Formula, System, Theory, Remark, Result, observed
aqueous cleavage of the Ga-O bond of Ga(OH)2(H2O)-OGa(OH)2(H2O) (a cluster model of Ga2O3) by oxalic acid, "3 further explicit waters, etchant at 1 mol/L, a path on which the metal first binds the new group", PBE0-D3(BJ)/SMD//B3LYP-D4, "this method missed its lab check; includes the metal's uptake of water; the metal may hold too few waters; forms with a further bridge, which can be much lower, were left out", "relative Gibbs energy of the pre-reactive complex (25 °C, separated reactants as zero) -15.3 kJ mol⁻¹; G_rel of the 1st TS (forming Ga–O bond, 25 °C, zero at separated reactants) -1.9 kJ mol⁻¹; Gibbs free energy of the first intermediate (bond intact, new non-water ligand on the metal) relative to the separated reactants at 25 °C -29.0 kJ mol⁻¹; Gibbs free energy change at 25 °C from the separated reactants to the second intermediate, with the bond intact and a new non-water ligand on the metal center -71.7 kJ mol⁻¹; Gibbs energy of the third activated complex (breaking of the Ga-O bond and transfer of H) minus that of the separated reactants at 25 °C -20.0 kJ mol⁻¹; ΔGPC relative to isolated reactants (T = 25 °C) -54.9 kJ mol⁻¹", -
"Cu(111) (bare) versus SiOCH, represented by methylated amorphous SiO2 with 2.8 Si–CH3 and 1.4 OH per nm²", "initial uptake of bis(ethylcyclopentadienyl)ruthenium after the inhibitor diethyl sulfide (100 Pa; a full layer wherever it stays), precursor at 10 Pa", transition-state theory on optB88-vdW//r2SCAN+rVV10 (no better than guessing on published processes), "r2SCAN+rVV10 missed its lab check on sticking probabilities; first steps on ideal surfaces, not a film's selectivity; one patch of a glass that a learned potential made; the limits are for a further step that takes 1 s or no time; the slab may have a lower form; this approach missed its lab check on selectivity; uptake on Cu(111) is rough; uptake on SiOCH may be too high", "lower limit of log_10[R_uptake(Cu(111))/R_uptake(SiOCH)] at 150 °C 9.4; lower limit of log_10[R_uptake(Cu(111))/R_uptake(SiOCH)] at 250 °C 9.8; lower limit of log_10[R_uptake(Cu(111))/R_uptake(SiOCH)] at 350 °C 7.6; orders of magnitude by which uptake on Cu(111) is faster than on SiOCH at 150 °C, upper limit 18.1; orders of magnitude by which uptake on Cu(111) is faster than on SiOCH at 250 °C, upper limit 13.2; orders of magnitude by which uptake on Cu(111) is faster than on SiOCH at 350 °C, upper limit 10.4", -
gaseous Zn(iPr), name: isopropylzinc, binary-encounter-Bethe (BEB) theory on Hartree-Fock orbitals with an ωB97M-V threshold, not checked against measurements, peak electron-impact total ionization cross section (TICS) 11.6 Å²; E(σ_max) for electron-impact ionization 71 eV, -
Co(CH2CHCH2)(CO) adsorbed on Al/Co-terminated CoAl(110), -, rev-vdW-DF2, this method missed its lab check, "formation energy referenced to solid Co and gas-phase CH4, H2O and H2 3.65 eV", -
Si adatom on Si-terminated fluorite NiSi2(311), "ideal cut, lowest-energy termination", PBEsol + transition-state theory with r2SCAN vibrations, the same calculation in r2SCAN missed its lab check on pure metals' adatoms; a lower path may exist; this ideal face wouldn't be stable in equilibrium, log10[Dd (cm²/s)] along [0-11] at T = 300 °C -9.7, -
"aqueous SiF3-OSi(OH)F2 + HF + H3O⁺ reaction (Si–O cleavage, SiO2 cluster model)", "3 further explicit waters, etchant at 1 mol/L, its parts already together, associative path", LC-ωPBE-D3(BJ)/SMD//B3LYP-D4, this method missed its lab check; the change with temperature is unreliable, log10 of the reaction rate per bond in 1/s from the Eyring equation at 80 °C with the preassociated etchant complex at 1 M 4.5, -
gas-phase reaction Mo((CH3)3CN)2Cl2 → Mo((CH3)3CN)Cl2 + (CH3)3CN, -, ωB97M-V//PBE0-D3(BJ), "not checked against measurements; unsure, as CCSD(T) disagrees; a species has a lower, rearranged form", "heat of reaction, ΔH, at 298 K 406.4 kJ mol⁻¹", -
pristine Co(0001), "ordered monolayer of the sulfonic acid C8H18O3S (R-SO3H → RSO3* + ½ H2, R = octyl), 3.17 molecules per nm², 1 per cell", optB88-vdW on rev-vdW-DF2 geometries, this kind of calculation missed its lab check; such changes were mostly too negative; noisy by about 0.05 eV, work function difference (coated minus uncoated) 0.05 eV, -
third transition state in the aqueous cleavage of the Si-Si bond of Si(SiH3)(OH)2-SiH3 (a cluster model of silicon) by F⁻ with NH4⁺, "3 further explicit waters, etchant at 1 mol/L, its parts already together, associative path; at this point: H transfer", B3LYP-D4/C-PCM, -, silicon–silicon separation along the bond to the leaving group 4.086 Å; absolute value of the imaginary frequency 864 cm-1, -
reaction Ir(MeCp)* + O* → Ir* + cyclo[C(CH3)(O)CHCHCHCH]* on Ir(211), -, optB88-vdW//rev-vdW-DF2, "the same calculation in rev-vdW-DF2 missed its lab check; the saddle is only one stage's, and another may be higher; the barrier may be too low, as DFT didn't follow the whole path; DFT didn't follow the whole path", transition-state energy relative to the separately adsorbed reactants 3.16 eV, -
chain-C6 adsorbed on Rh(211), chain-C6: a chain of bare carbon atoms, r2SCAN+rVV10//rev-vdW-DF2, the same calculation in rev-vdW-DF2 missed its lab check; the slab's lower magnetic state isn't used, E_form using CH4 gas and H2 gas as references 9.45 eV, -
bare Co(0001) vs. a-SiO2 (4.1 OH/nm²), "initial uptake of bis(cyclopentadienyl)cobalt with no inhibitor, precursor at 10 Pa", transition-state theory on rev-vdW-DF2//r2SCAN+rVV10 (no better than guessing on published processes), "this method missed its lab check on sticking probabilities; first steps on ideal surfaces, not a film's selectivity; one patch of a glass that a learned potential made; the slab has a lower form; this approach missed its lab check on selectivity; uptake on Co(0001) may be too high", log10 of the relative uptake rate on Co(0001) versus SiO2 at 150 °C 11.5; log10 of the relative uptake rate on Co(0001) versus SiO2 at 250 °C 9.1; log10 of the relative uptake rate on Co(0001) versus SiO2 at 350 °C 7.5, -
gas-phase reaction CoCp(CO)2 → Co(CO)2 + Cp, -, a collision-limit estimate on PBE0-D3(BJ), not checked against measurements, log₁₀ of the upper-bound high-pressure-limit rate coefficient in s⁻¹ at 200 °C -16.7; log₁₀ of the upper-bound high-pressure-limit rate coefficient in s⁻¹ at 300 °C -10.3; log₁₀ of the upper-bound high-pressure-limit rate coefficient in s⁻¹ at 400 °C -5.9, -
silicon, "Nb_{Si} defect, net spin 1 μB at charge 0 and 2 μB at charge -1", DD-r2SCAN, -, acceptor ionization energy (0/−) 0.58 eV; (0/−) thermodynamic transition level below the conduction band edge 0.57 eV, "Si (Fd-3m): defect level below the conduction band = 0.28 eV (for Nb, acceptor, Nb implanted, junction space-charge techniques)"
amorphous InGaZnO4 generated with a cooling rate of 270 K/ps, "O atom (neighbours Ga at 1.87 Å (which has 4 O), Ga at 1.88 Å (4 O), In at 2.13 Å (4 O)), defect-free, quenched sample 1, 1 eV broadening, energy scale calibrated to ZnO's measured peak", r2SCAN with a full core hole, not checked against measurements; a learned potential made the glass, σ_peak of the O K-edge absorption (single peak) 1.22 Mb, -
Sc_Al substitutional defect at the Σ3 (112)[1-10] symmetric tilt GB in Al3Sc (L1_2), one antisite atom per 1.64 nm², RPBE, not checked against measurements; the cut leaves faces that lie above the crystal's plain ones, "segregation energy at the free surface minus that at the interface per antisite atom (both negative if bound), for the most stable site on either fracture surface -0.08 eV", -
the gas-phase reaction MoF5(NMe2) → MoF5 + NMe2, -, ωB97M(2)//PBE0-D3(BJ), not checked against measurements, bond dissociation enthalpy at 298 K 216.0 kJ mol⁻¹, -
Si (Fd-3m) with Ga on 0.463% of the Si sites (2.3×10²⁰ cm⁻³), "periodic array of neutral dopants, at the undoped r2SCAN lattice", DFT-r2SCAN, the same calculation in HSE06 missed its lab check, "change in m_opt with SOC relative to without SOC (undoped host, RBA, matched hole density) 5 %", -
CH3NCH2(a) → CH3NCH(a) + H(a) on Ti5Si3(0001)-Si/Ti, -, harmonic transition-state theory on RPBE//rev-vdW-DF2, its magnetic state may differ from rev-vdW-DF2's; the program warned about an electronic state, "log10(kf/s⁻¹) at 200 °C 9.1; log10(kf/s⁻¹) at 300 °C 9.8; log10(kf/s⁻¹) at 400 °C 10.3; log10 kb (s⁻¹ per site, unit coverages) at 300 °C -3.3; log10 of the probability of reaction per surface impingement from the gas at 300 °C 0.0", -
amorphous indium gallium oxide with an atomic In:Ga ratio of 3:1, "11 O atoms (those within 4 Å of the defect) at an O vacancy (charge +2; the missing O was bonded to 2 In and 1 Ga; nearest metals In at 2.5 Å, In at 2.6 Å, Ga at 2.9 Å, Ga at 3.1 Å and In at 3.5 Å)", DFT-r2SCAN, "not checked against measurements; a learned potential made the glass; without the cell's charged background, about 0.2 eV higher per unit of positive charge", initial-state contribution to the mean oxygen 1s binding-energy shift from the same atoms in the absence of the defect 0.03 eV, -
amorphous InGaZnO_x (In/Ga/Zn molar ratio 10/1/1), "In atom (bonded to 5 O; 2.95 Å from the defect) at an O vacancy (charge 0; the missing O was bonded to 3 In; nearest metals In at 2.0 Å, In at 2.1 Å, In at 2.3 Å, In at 2.9 Å and Zn at 3.2 Å)", DFT-r2SCAN, not checked against measurements; a learned potential made the glass; it may ionize in a larger cell; with the core hole its sign may differ, initial-state chemical shift of the In 1s binding energy from its mean in the defect-free film 0.23 eV; initial-state indium 1s core-electron binding energy minus that of the same atom without the defect 0.06 eV, -
"one Al atom on free-standing monolayer 1H-MoS2 with one S vacancy in the upper face, at 6% biaxial tension", -, RPBE on r2SCAN+rVV10 geometries, "not checked against measurements; from below, a trap on the path costs more to leave; assumes that the spin changes freely", "permeation barrier through the sheet from the upper side, relative to the adsorption site where the atom lands 2.56 eV; permeation barrier through the sheet from the lower side, relative to the adsorption site where the atom lands 1.59 eV", -
CHCCHCCHCO* dissociation into CHCCHCCH* and CO* on Ru(0001), -, optB88-vdW//rev-vdW-DF2, the same calculation in rev-vdW-DF2 missed its lab check, transition-state energy relative to the adsorbed reactant 0.92 eV, -
one In atom on a freestanding ML h-BN membrane with a single N-site vacancy (V_N), "where it lands from above, in a periodic sheet of 71 atoms", r2SCAN+rVV10, -, "E_HOMO vs. vacuum level on the side with the atom -4.10 eV; bottom empty electronic level, measured from the vacuum level on the side where the atom sits -2.63 eV", -
an O vacancy in amorphous In-Ga-Zn oxide (In:Ga:Zn = 2:1:2), 161-atom sample no. 6, DD-PBE0 + transition-state theory with r2SCAN prefactors, a learned potential made the glass; not checked against measurements; the highest saddle's energy is only estimated; corrected for the glass's own relaxation, base-10 logarithm of the defect diffusivity in cm²/s at 100 °C in the +2 charge state -24.0; base-10 logarithm of the defect diffusivity in cm²/s at 200 °C in the +2 charge state -19.4; base-10 logarithm of the defect diffusivity in cm²/s at 300 °C in the +2 charge state -16.3; base-10 logarithm of the defect diffusivity in cm²/s at 400 °C in the +2 charge state -14.2, -
SiH3I on a C54 TiSi2(131) surface terminated by both Si and Ti atoms (indexed with a < b < c), -, detailed balance with unit sticking on RPBE//rev-vdW-DF2, "the same calculation in rev-vdW-DF2 missed its lab check on binding energies; some starts fell apart, so it may be short-lived", base-10 logarithm of the desorption rate constant in s⁻¹ at 200 °C 8.6; base-10 logarithm of the desorption rate constant in s⁻¹ at 300 °C 9.9; base-10 logarithm of the desorption rate constant in s⁻¹ at 400 °C 10.9, -
neutral Zn atom interacting with a neutral Ag atom in vacuum, lowest electronic state found, scalar-relativistic r2SCAN, -, HOMO level at 0.3 Å separation -2.07 eV; HOMO level at 0.35 Å separation -6.11 eV; HOMO level at 0.4 Å separation -5.85 eV; HOMO level at 0.45 Å separation -5.36 eV; HOMO level at 0.5 Å separation -5.01 eV; HOMO level at 0.6 Å separation -3.82 eV, -
crystalline InGaZnO4 (R3m) at a substitutional Zr doping level of 3.1×10²¹/cm³ (In-site fraction 25%), "crystal with Ga and Zn in separate layers, periodic array of neutral dopants, at the undoped r2SCAN lattice, no spin-orbit coupling", HSE06 on r2SCAN geometries, this method missed its lab check, electron conductivity effective mass 0.673 m₀; unscreened Drude plasma energy 2.51 eV, -
Al(N(CH3)2)2Cp adsorbed on Al-terminated θ-CuAl2(001), -, detailed balance with unit sticking on r2SCAN+rVV10//rev-vdW-DF2, the same calculation in rev-vdW-DF2 missed its lab check on binding energies, base-10 logarithm of the desorption rate constant in s⁻¹ at 200 °C -8.3; base-10 logarithm of the desorption rate constant in s⁻¹ at 300 °C -3.3; base-10 logarithm of the desorption rate constant in s⁻¹ at 400 °C 0.2, -
gallium nitride, "N_{i}–B_{Ga} center, charge +2, spin 1/2, about Cs symmetry, nucleus: Ga with 4 N at 1.91 to 1.94 Å, 4.05 Å from the atom with the most spin", r2SCAN on HSE06 geometries, -, nuclear quadrupole coupling constant (NQCC) of gallium-69 13.1 MHz; spin-up minus spin-down electron count in the atom's Voronoi cell 0.004 electrons, -
reaction Si(CF3)Cl3(g) + e⁻ → Si(CF3)Cl2(g) + Cl⁻(g), -, ωB97M-V//ωB97X-D3(BJ), not checked against measurements, thermodynamic threshold energy at 0 K 1.22 eV, -
non-crystalline Si3N4 with 4.3 surface NH2 and 4.3 surface NH per square nanometer, "reaction [C7H5O2]* + HfCl4 → Cl* + [C7H5O2]HfCl3 at a full inhibitor layer of benzoic acid (bound by PhCOOH + NH2* → C7H5O2* + NH3; 4.3 per nm²), 1.16 nm² cell, gas at 10 Pa", transition-state theory on HSE06-D3(BJ)//r2SCAN+rVV10, not checked against measurements; a higher saddle may lie on the way; its edge-sharing tetrahedra may be unusually reactive; one patch of a glass that a learned potential made; the slab has a lower form; with estimated vibrations, "activation energy for reaction out of the adsorbed state from the Arrhenius equation at 250 °C 2.69 eV; log10 of the first-order rate constant for reaction of the adsorbed species, in s⁻¹, at 250 °C -15.1; common logarithm of the rate coefficient for the reverse process (per second) at 250 °C -3.3; decadic logarithm of the reaction probability per incident molecule at 250 °C -27.8", -